DFT results

Fd-3m ZnAl2S4(110) on Pn-3m Cu2O(110) was studied in r2SCAN+rVV10 with HSE06 band edges, where its barrier height for holes going from ZnAl2S4 to Cu2O equals -1.34 eV and its barrier height for electrons going from Cu2O to ZnAl2S4 equals 0.125 eV.

the Sr2TiO4(001)/BaSnO3(100) heterojunction was studied in r2SCAN+rVV10 with HSE06 band edges, where its barrier height for holes going from Sr2TiO4 to BaSnO3 equals 0.493 eV and its barrier height for electrons going from BaSnO3 to Sr2TiO4 equals 1.44 eV.

the SnF3(111)/WS2(0001) heterojunction was studied in r2SCAN+rVV10 with HSE06 band edges, where its barrier height for holes going from SnF3 to WS2 equals -1.91 eV and its barrier height for electrons going from WS2 to SnF3 equals 0.555 eV.

Within r2SCAN+rVV10 with HSE06 band edges, the orthorhombic BaTiO3(010)/Bi2OS2(001) heterojunction, lattice match 2 is found to have a barrier height for holes going from BaTiO3 to Bi2OS2 of -2.05 eV and a barrier height for electrons going from Bi2OS2 to BaTiO3 of 0.525 eV.